Calculated properties

We ran CCSD(T)//ωB97X-D3(BJ) on the gas-phase ion-pair formation e⁻ + EtNH2 → CH3CHNH2⁺ + H⁻ + e⁻ (parent molecule: ethylamine) (remark: not checked against measurements) and found that its thermochemical threshold at 0 K is 8.84 eV.
We ran transition-state theory on rev-vdW-DF2//r2SCAN+rVV10 on the reaction HfCp2Me2 → Hf(C5H5)2Me* + Me* (HfCp2Me2 = bis(cyclopentadienyl)dimethylhafnium) at a full inhibitor layer of acetic acid (bound by AcOH → C2H3O2* + ½ H2; 7.4 per nm²) on clean W(110) surface (lateral cell area 1.48 nm², under 10 Pa of gas) (remark: not checked against measurements; from a constrained structure, not a true saddle; the final products' energy is unknown; with estimated vibrations) and found that its log10 of the site-normalized net reaction rate in s⁻¹ at 150 °C, with competing channels neglected is -84.4, its log10 of the site-normalized net reaction rate in s⁻¹ at 250 °C, with competing channels neglected is -69.0 and its log10 of the site-normalized net reaction rate in s⁻¹ at 350 °C, with competing channels neglected is -58.6.
We ran HSE06 hybrid DFT on Li replacing Hf (Li$_{\mathrm{Hf}}$) in monoclinic HfO$_{2}$ [P2$_{1}$/c] (q = -3) (remark: rough, as an atom is too loosely held to be harmonic) and found that its on-site spring constant k$_{min}$ of lithium in the most compliant direction is 1.8 eV/Å², its Li self-force constant in the principal direction of intermediate stiffness is 2.6 eV/Å² and its on-site IFC of Li (stiffest axis) is 4.3 eV/Å².
When an isolated neutral Sc–Sb atom pair (lowest-energy state found, zero impact parameter, as a function of c.m. collision energy) is calculated with scalar-relativistic MP2 (remark: not checked against measurements), the distance of closest approach r$_{0}$ at E = 1 eV is 1.993 Å, the distance of closest approach r$_{0}$ at E = 3 eV is 1.902 Å, the distance of closest approach r$_{0}$ at E = 10 eV is 1.701 Å, the distance of closest approach r$_{0}$ at E = 30 eV is 1.438 Å, the distance of closest approach r$_{0}$ at E = 100 eV is 1.136 Å and the distance of closest approach r$_{0}$ at E = 300 eV is 0.856 Å.
We ran PBE0-D3(BJ)/SMD//B3LYP-D4 on the aqueous cleavage of the Si-N bond of Si(NHSiH3)3-NH2 (a cluster model of silicon nitride) by water (helped by NH4⁺) (1 M etchant, 3 more waters treated explicitly, associative channel) (remark: this method missed its lab check; the vibrations don't confirm a saddle; ωB97M-V's Si-N barriers are far below those from measured etch rates) and found that its Δ‡G at 25 °C (greatest increase from the reactants or any preceding local minimum) is 57.2 kJ mol⁻¹ and its log10 of the pseudo-first-order Eyring rate constant per bond in s⁻¹ at 25 °C and 1 mol/L etchant is 2.8.
When the first transition state in the aqueous cleavage of the Si-H bond of Si(GeH3)3-H (a cluster model of SiGe) by OH⁻ (3 further explicit waters, etchant at 1 mol/L, associative path; at this point: Si-O forms) is calculated with B3LYP-D4/C-PCM, the silicon–hydrogen separation along the bond to the leaving group is 1.481 Å, the modulus of the imaginary frequency ω$_{i}$ is 113 cm⁻¹, the length of the forming Si–O bond is 2.423 Å and the angle θ between the incipient bond and the bond to the leaving group (LG) is 76 °.
When the model's only Si atom bonded to two N and two O in the amorphous SiO2 on the channel's lower face in a stack of Si(001)/nitrided SiO$_{2}$/HfO$_{2}$ stack is calculated with PBEsol on HSE06 geometries (remark: atoms' shifts narrowly missed their lab check; one small model of the interface; the frozen core made Si's shifts 12% too large in test molecules; includes this model's interface dipole), the initial-state Si 2p binding-energy shift (relative to the mean line inside the Si) is 1.15 eV.
When a Zn atom (bonded to 4 O; 3.83 Å from the defect) at an O vacancy holding one H (charge +1; as H on metal; the missing O was bonded to 1 Ga and 3 Zn; nearest metals Zn at 1.7 Å, Zn at 1.9 Å, Zn at 2.2 Å, Ga at 2.9 Å and Zn at 2.9 Å) in amorphous multicomponent oxide with In, Ga and Zn cations in a mole ratio of 1:3:6 is calculated with HSE06 on r2SCAN geometries (remark: such values missed their lab check; a learned potential made the glass), the C_Q(⁶⁷Zn) is 36.5 MHz.
When the reaction N-H* + Ru(EtCp)(dmpd) → N-Ru(dmpd)* + EtCpH (Ru(EtCp)(dmpd) = (2,4-dimethylpentadienyl)(ethylcyclopentadienyl)ruthenium) at a full inhibitor layer of acetic acid (bound by AcOH + NH2* → C2H3O2* + NH3; 4.3 per nm²), less one molecule per cell, on amorphous Si3N4 with 4.3 NH2 and 4.3 NH per nm² (1.16 nm² cell, gas at 10 Pa) is calculated with transition-state theory on r2SCAN+rVV10 (remark: not checked against measurements; a spectator ligand has slipped on or left its metal; its edge-sharing tetrahedra may be unusually reactive; one patch of a glass that a learned potential made; the slab has a lower form; with estimated vibrations), the activation energy for reaction out of the adsorbed state from the Arrhenius equation at 250 °C is 2.96 eV, the log10 of the prefactor of the reaction from the adsorbed state in s⁻¹ at 250 °C is 12.4, the base-10 logarithm of the unimolecular rate constant from the adsorbed state in s⁻¹ at 250 °C is -16.1, the log k$_{b}$ (base 10, backward reaction, s⁻¹) at 250 °C is 8.6 and the log10 of the reaction probability per impingement at T = 250 °C is -26.4.
We ran r2SCAN meta-GGA on B replacing Al adjacent to a N self-interstitial (B$_{\mathrm{Al}}$–N$_{\mathrm{i}}$) in AlN (aluminum nitride) (charge +3, atom: Al with 4 N at 1.83 to 2.31 Å, 3.1 Å from the defect) and found that its ground-state q$_{Bader}$(Al) is 2.37 e and its shift in the QTAIM atomic charge of Al from its value in the defect-free crystal is -0.03 e.
When reacted ClF3 (split into Cl (on Si) and 3 × F (on Si)) on Si0.5Ge0.5(100)-(2×1), with one H on each dimer atom (coverage 0.82 per nm²) is calculated with r2SCAN on r2SCAN+rVV10 geometries (remark: one random arrangement of the alloy; other products may be lower), the adsorbate-induced vacuum level shift relative to the adsorbate-free surface is 0.38 eV.
We ran RPBE ΔSCF on r2SCAN+rVV10 geometries on a surface Ir atom (bonded to 9 Ir, and to Sn of the adsorbate; 0.1 Å above the adsorbate-free surface's top heavy atom) beside reacted Sn(NMe2)4 (split into C6H18N3Sn (on Ir) and C2H6N (on Ir)) on bare Ir(111) (coverage 0.98 per nm²) (remark: its lab check passed, but had no case like this; other products may be lower) and found that its E$_{B}$(Ir 4f7/2) (E$_{F}$ = 0, calibrated to one experimental line) is 60.52 eV and its ΔBE(Ir 4f7/2) vs. the substrate peak is -0.29 eV.
When tricarbonyl(2,3-dimethylbutadiene)ruthenium adsorbed on OH-terminated wz-CoO(0001), 5.7 bridge-bonded OH per nm², a model for cobalt's native oxide (lateral cell area 1.40 nm², under 10 Pa of gas) is calculated with transition-state theory on HSE06-D3(BJ)//r2SCAN+rVV10 (remark: not checked against measurements), the common logarithm of the fraction of sites occupied by the intact molecule at equilibrium at 250 °C, disregarding reactions is -7.1.
When the gas-phase dissociative electron attachment e⁻ + RhCp(PMe3) → Rh(PMe3) + Cp⁻ is calculated with PBE0-D3(BJ)//ωB97X-D3(BJ) (remark: not checked against measurements; a ground state's spin is unsure), the thermochemical threshold at 0 K is 1.21 eV.
When SiCl$_{3}$N(CH$_{3}$)$_{2}$ adsorbed on the (131) surface of C54-phase TiSi$_{2}$ with mixed Si/Ti termination (lattice parameters a < b < c) is calculated with RPBE//rev-vdW-DF2 (remark: the same calculation in rev-vdW-DF2 missed its lab check), the chemisorption or physisorption energy (negative if bound) is 0.19 eV and the E$_{f}$ vs. CH$_{4}$(g), NH$_{3}$(g), SiH$_{4}$(g), HCl(g) and H$_{2}$(g) is 0.00 eV.
We ran r2SCAN-D4//ωB97X-D3(BJ) on the gas-phase insertion Al(CH3)2Cl + SiH2 → Al(SiH2Cl)(CH3)2 (remark: the same calculation in ωB97M-V missed its lab check on activation energies) and found that its relative enthalpy ΔH of the singlet TS in step 2 of 2 at 298 K (separated reactants as zero) is -164.2 kJ mol⁻¹.
We ran r2SCAN meta-GGA on an O atom (bonded to 1 In, 1 Ga and 1 Zn; to 2 In, 1 Ga and 1 Zn without the defect; 3.05 Å from the defect) at interstitial H (charge -1; as a hydroxyl; nearest metals Zn at 2.3 Å, Zn at 2.5 Å, Zn at 2.6 Å, In at 2.7 Å and Ga at 3.3 Å) in InGaZnO$_{4}$ (amorphous) (remark: not checked against measurements; a learned potential made the glass; it may ionize in a larger cell; metals trap two of the electrons, and in HSE06 such forms are almost never as stable as charge +1; without the cell's charged background, about 0.2 eV higher per unit of positive charge; with the core hole its sign may differ) and found that its initial-state contribution to the O 1s binding energy shift from the average over O atoms in the defect-free film is -0.46 eV and its O 1s binding energy shift in the initial-state approximation, relative to the same atom without the defect is -0.76 eV.
When a Zn atom (bonded to 4 O at 1.90 to 2.09 Å) in amorphous multicomponent oxide with In, Ga and Zn cations in a mole ratio of 2:3:1 (undefected host, quenched structure no. 1) is calculated with r2SCAN with semicore states (remark: such values missed their lab check; a learned potential made the glass), the C_Q(⁶⁷Zn) is 27.0 MHz.
When an O atom (neighbours Zn at 2.01 Å (which has 4 O), In at 2.13 Å (5 O), In at 2.15 Å (5 O), Zn at 2.16 Å (4 O); 2.31 Å from the defect) at an O vacancy (charge +2; the missing O was bonded to 2 In, 1 Ga and 1 Zn; nearest metals In at 2.3 Å, In at 2.3 Å, Zn at 2.5 Å, Ga at 2.9 Å and In at 3.3 Å) in amorphous multicomponent oxide with In, Ga and Zn cations in a mole ratio of 5:1:3 is calculated with LAK on r2SCAN geometries (remark: such values missed their lab check; a learned potential made the glass; the structure isn't a minimum in HSE06; includes a lasting rearrangement of the glass; the sign means little, as η is near 1), the C_Q (e²qQ/h) of ¹⁷O is 1.89 MHz and the η (EFG) is 0.84.
We ran scalar-relativistic r2SCAN on an isolated neutral O–La atom pair (lowest-energy electronic solution found, vs. two non-interacting atoms) (remark: not checked against measurements; the basis may hold a barely bound electron too tightly) and found that its E$_{int}$ at R = 0.35 Å is 2288.3 eV.
We ran r2SCAN+rVV10//rev-vdW-DF2 on CH$_{3}$CCHC* → CH$_{2}$CCHC* + H* on the Ni/Si-terminated NiSi(010) surface (lattice parameters b < a < c) (remark: the same calculation in rev-vdW-DF2 missed its lab check) and found that its energy barrier for the surface reaction from the adsorbed initial state is 1.01 eV.
When polar orthorhombic (Pca21) ZrO2 with Cr on 6.25% of the cation sites and compensating vacancies on 1.56% of the O sites (stress-free, one quasi-random Zr30Cr2O63 cell, uniform polarization reversal through the tetragonal structure) is calculated with DFT (PBEsol) (remark: the same calculation in r2SCAN+rVV10 missed its lab check; real films switch at far lower fields), the intrinsic E$_{c}$ from the steepest slope of the path (forward) is 15.6 MV/cm and the intrinsic switching field from the maximum slope of the energy path, backward is 10.7 MV/cm.
We ran r2SCAN meta-GGA on Pb replacing Zn (Pb$_{\mathrm{Zn}}$) in ZnO (zinc oxide) (charge +2, atom: O with 3 Zn at 2.04 to 2.07 Å and 1 Pb at 2.09 Å, 2.1 Å from the defect) and found that its ground-state q$_{Bader}$(O) is -1.16 e.
We ran r2SCAN+rVV10 on a free-standing (100) slab of antipolar orthorhombic (Pbca) ZrO$_{2}$ with 4 cation layers (indices based on a 10.1 × 5.3 × 5.1 Å unit cell, bare surfaces) (remark: not checked against measurements) and found that its avg. bond length (cation layer no. 1 from the surface, top/bottom avg.) is 2.087 Å and its avg. bond length (cation layer no. 2 from the surface, top/bottom avg.) is 2.149 Å.